r²SCAN+rVV10//rev-vdW-DF2 run on Cl-precovered Ru(0001) (6.9 Cl per nm²) with adsorbed HI, 1.02 nm² of surface per periodic cell (remark: the same calculation in rev-vdW-DF2 missed its lab check on clean surfaces) finished: adsorption energy (negative if bound) = -0.41 eV